First-principles data

1. (110) Heusler Ni<sub>2</sub>MnSn surface (Fm-3m), 4.3 Å film: LDA (remark: doubtful: it includes the strain energy of another functional's geometry) surface energy 1.89 J m⁻²
2. (001) C54 TiSi<sub>2</sub> surface (Fddd), 6.4 Å film: GGA-PBEsol DOS within ~0.2 eV of E<sub>F</sub> 0.881 states/eV per atom
3. NbWAl<sub>10</sub> (P312), Cd substituting for Al (Cd<sub>Al</sub>) (site 1 of 5), 2.5% Cd: SCAN (remark: doubtful) DOS within ~0.4 eV of E<sub>F</sub> 0.320 states/eV per atom
4. (100) MnP-type WP surface (Pnma), 8.6 Å film: GGA-PBE DOS within ~0.2 eV of E<sub>F</sub> 0.563 states/eV per atom
5. PbI2 (Cmce), sheet, 1 layer: LDA electron band mass 0.26 mₑ
6. ordered Si<sub>0.875</sub>Ge<sub>0.125</sub> (R3): MS2 DOS within ~0.4 eV of E<sub>F</sub> 0.054 states/eV per atom
7. beta-Sn<sub>3</sub>N<sub>4</sub>: GGA-PBE cell length a 8.941 Å, c 3.471 Å, mass density 5.696 g/cc, ⟨d<sub>NN</sub>⟩ 2.052 Å, minimum nearest-neighbour distance 2.049 Å [experiment: Sn3N4 (γ, spinel, Fd-3m): density 7.42 g/cm³]
8. ordered Zr<sub>0.5</sub>Ti<sub>0.5</sub>O<sub>2</sub>, (001) surface slab, about 8 Å thick ({001} on the underlying tetragonal axes): GGA-PBE theoretical band-gap energy 2.45 eV
9. Fe<sub>3</sub>Ni<sub>2</sub>, (0001) surface slab, about 8 Å thick ({111} on the underlying cubic axes), with Ru for the outermost Fe: GGA-PBE theoretical band-gap energy 0.00 eV
10. ScInN2 (P4/mmm), (110) surface, 4.6 Å film: GGA-PBEsol ⟨d<sub>NN</sub>⟩ 2.184 Å, film thickness measured between the outermost atomic centers 2.384 Å, minimum nearest-neighbour distance 2.090 Å
11. (100) AuInAsCl surface (Pmn2<sub>1</sub>), 8.1 Å film: LDA (remark: doubtful: it includes the strain energy of another functional's geometry) surface energy 0.37 J m⁻²
12. (11-20) TiWCN surface (P3m1), 8.6 Å film: PET-MAD-S 1.6 (machine-learned potential) surface energy 3.40 J m⁻²
13. AgCuAl<sub>3</sub> (P3m1): GGA-PBE DOS within ~0.2 eV of E<sub>F</sub> 0.294 states/eV per atom
14. GaAlSb2 (P3m1): BLYP+D3 mean atomic volume 31.0 Å^3/atom
15. GaAl2As2Sb (Cm): GGA-PBE minimum nearest-neighbour distance 2.486 Å
16. (010) cementite-type Pd<sub>3</sub>P surface, 3.7 Å film: PW91 (remark: doubtful: it includes the strain energy of another functional's geometry) surface energy 1.19 J m⁻²
17. Ag<sub>5</sub>HgSn<sub>2</sub> (Pm), Pb substituting for Ag (Pb<sub>Ag</sub>) (site 5 of 5), 5% Pb: GGA-PBEsol DOS within ~0.4 eV of E<sub>F</sub> 0.302 states/eV per atom
18. (11-20) NiSnSb<sub>2</sub> surface (R3m), 6.3 Å film: GGA-PBE DOS within ~0.2 eV of E<sub>F</sub> 0.729 states/eV per atom
19. cubic CsRbLiInCl6 (No. 216): revPBE (remark: doubtful) hole effective mass m<sub>h</sub>* harmonically averaged over directions 1.382 mₑ
20. ordered In<sub>0.5</sub>Ga<sub>1.5</sub>O<sub>3</sub> (R3): r²SCAN E<sub>form</sub> -1.99 eV atom⁻¹
21. Al2AsSb (P-4m2): PET-MAD-S 1.6 (machine-learned potential) mean atomic volume 26.1 Å^3/atom
22. Si9C8As (Cm), middle pair: GGA-PBE (remark: doubtful) pair interaction energy E<sub>int</sub> (negative values indicate attraction) -1.038 eV
23. HfPtSi (Pnma), (001) surface, 7.5 Å film: GGA-PBEsol surface energy 2.56 J m⁻²
24. TiGeSi (Fdd2), Ga substituting for Si, 1 in 12: LDA DOS within ~0.4 eV of E<sub>F</sub> 0.383 states/eV per atom